Computed values

gallium(III) nitride (GaN), point defect Mo_Ga, charge +2, spin 1/2, about Cs symmetry, nucleus: N with 1 Mo at 1.93 Å and 3 Ga at 2.03 Å, 1.93 Å from the atom with the most spin by r2SCAN on HSE06 geometries → quadrupole coupling eQVzz/h of ¹⁴N 0.72 MHz, net spin on the atom (in its Voronoi cell) 0.044 electrons
hexagonal boron nitride, nearest-neighbor Mg_B–H_i pair, at the measured lattice, charge -1, spin 1/2, about Cs symmetry, nucleus: N with 1 H at 1.02 Å, 2 B at 1.44 Å and 1 Mg at 2.17 Å, 3.69 Å from the atom with the most spin by r2SCAN on HSE06 geometries (remark: this charge is never the stable one) → quadrupole coupling eQVzz/h of ¹⁴N -1.59 MHz, net spin on the atom (in its Voronoi cell) 0.029 electrons